{"formula": "LiAgF2", "sg": "Pmn21", "case": "(100) surface, 4.7 Å film", "xc": "DFT-PBE", "E_vac − E_CBM [eV]": 4.16}
{"formula": "magnesite (MgCO3)", "sg": "R-3c", "case": "neutral Mg vacancy, 40-atom cell, from the pure elements", "xc": "PW91", "ΔEf [eV]": 9.16}
{"formula": "InGaAlAs3", "sg": "P3m1", "case": "(11-20) surface, 6.2 Å film", "xc": "DFT-PBE", "remark": "doubtful: it includes the strain energy of another functional's geometry", "surface formation energy [J/m²]": 0.58}
{"formula": "GeSb₂SnTe₅", "sg": "Cm, #8", "case": "neutral Sn vacancy, 36-site supercell, all Δμ = 0 relative to the elemental phases", "xc": "DFT-PBE", "ΔEf [eV]": 1.29}
{"formula": "AsGaIn₂P₂", "sg": "P3m1, #156", "case": "Pb at the In position (site 4 of 4), substitution level 1/12", "xc": "DFT-PBEsol", "remark": "doubtful", "net spin magnetic moment per cell [μ_B]": 0.375, "largest local spin magnetic moment μ_spin [μ_B]": 0.044}
{"formula": "Ba2LaSbO6", "sg": "C2/m", "case": "(010) surface, 12.1 Å film", "xc": "DFT-PBEsol", "average nearest-neighbor distance ⟨dNN⟩ [Å]": 2.164, "distance between the top and bottom atomic planes of the slab [Å]": 11.28, "minimum nearest-neighbour distance [Å]": 1.931}
{"formula": "(112̄0) KS₂Y surface", "sg": "R3̄m, #166", "case": "8.1 Å slab", "xc": "DFT (r2SCAN)", "E_vac − E_CBM [eV]": 1.99}
{"formula": "PtRu", "sg": "Pmn2₁, #31", "xc": "DFT (r2SCAN)", "mean atomic volume [A^3/atom]": 14.5}